We ran HISS on YTlSe2 (R-3m, #166) and found that its calculated band gap is 1.93 eV.
When Rb2PbZnF6 (Fm-3m, #225) is calculated with GGA-PBEsol, the static permittivity is 19.1.
We ran PET-OMat-S+D3(BJ) (machine-learned potential) on HfSnPtSe6 (R3, #146) (-2.4% biaxial strain in the (0001) plane) and found that its energy relative to the unstrained cell is 10.14 meV/atom and its mean in-plane stress, positive in tension is -2.910 GPa.
We ran HSE on YScAg2S4 (Cmm2, #35) and found that its energy of formation is -1.45 eV per atom.
We ran GGA-PBEsol on Pd3FeCu2 (P4/mmm, #123) and found that its energy of formation is -0.09 eV per atom.
When Sr2TlInBr5Cl (P1, #1) is calculated with r²SCAN, the density is 4.037 g/cm³, the mean distance to the nearest neighbour is 3.033 Å, the lattice constant a is 8.021 Å, the lattice constant b is 8.063 Å, the lattice constant c is 8.133 Å and the mean distance from Br to its 4 nearest neighbours is 3.193 Å.
When Rb2AuBi (Cmcm, #63) (on the lattice of Rb2AgBi) is calculated with HSE, the lowest optical phonon at the zone centre (negative if imaginary) is 24.03 cm⁻¹.
When CaIn2O4 (Fd-3m, #227) is calculated with r2SCAN+D3(BJ) (remark: without LO-TO splitting), the top optical phonon is 605 cm⁻¹.
We ran SOGGA on YPd2Sn (Fm-3m, #225) (at 10 GPa) and found that its lowest optical phonon at the zone centre (negative if imaginary) is 93.62 cm⁻¹.
We ran HISS+SOC on Fr4Ag3AuS4 (C2/m, #12) (remark: doubtful: it includes the strain energy of another functional's geometry) and found that its energy of mixing from FrAgS and FrAuS in the Cmcm structure is -0.894 meV/atom.
We ran HISS on InBiO4 (Cmmm, #65) (+1.5% biaxial strain in the (001) plane) and found that its calculated smallest direct gap is 2.068 eV, its energy relative to the unstrained cell is 4.867 meV/atom and its mean in-plane stress, positive in tension is 3.960 GPa.
When LiLuTe2 (R-3m, #166) is calculated with GGA-PBEsol, the lowest optical phonon at the zone centre (negative if imaginary) is 94.94 cm⁻¹.
We ran LDA on BaMgTe2 (P4/mmm) and found that its volume is 34.5 Å³ per atom.
When ordered Cs0.6Li0.4Br (Imm2, #44) is calculated with MS-PBEl, the calculated band gap is 5.00 eV.
When Sn4TiS4Se6 (P3m1, #156) (+2.25% biaxial strain in the (0001) plane, other dimensions held) is calculated with r2SCAN+D3(BJ), the energy relative to the unstrained cell is 11.29 meV/atom and the mean in-plane stress, positive in tension is 3.152 GPa.
When Y4Se3O4 (Amm2, #38) is calculated with r2SCAN+D3(BJ)-ATM (remark: doubtful: the k-mesh, or the interpolation on it, may be too coarse), the calculated smallest direct gap is 1.404 eV.
When La4Ti3O12 (R-3) is calculated with r²SCAN, the lowest optical phonon at the zone centre (negative if imaginary) is 86.23 cm⁻¹, the mean electronic relative permittivity is 5.498, the long-wavelength refractive index (mean over directions) is 2.345 and the birefringence (extraordinary less ordinary index) is -0.151.
When SnGe5C2 (Cmm2) (at 6 GPa) is calculated with HSE12s, the calculated band gap is 0.00 eV.
When Ba2NCl (R-3m) is calculated with LDA, the lowest optical phonon at the zone centre (negative if imaginary) is 70.41 cm⁻¹.
When Ni2CrS4 (I-42m, #121) is calculated with HSE (remark: doubtful: it includes the strain energy of another functional's geometry), the energy of formation is -0.26 eV per atom.
We ran G0W0+BSE on RbAlO2 (I-42d, #122) and found that its refractive index at 589 nm with excitons is 1.681.
We ran SevenNet-l3i5 (machine-learned potential) on SrLaNi2Sb2 (P-3m1, #164) and found that its volume is 24.4 Å³ per atom.
We ran OFR2 on SrAlF6 (Fm-3m, #225) and found that its volume is 18.4 Å³ per atom.
We ran r²SCAN on Zr3Au (P4/mmm, #123) (on the lattice of Nb3Au) and found that its mean distance to the nearest neighbour is 2.844 Å and its mean distance from the Zr site to its 14 nearest neighbours is 3.047 Å.